{"formula": "BeZrIrAl", "sg": "F4̄3m, No. 216", "xc": "DFT-r2SCAN", "median optical transition energy [eV]": 2.928}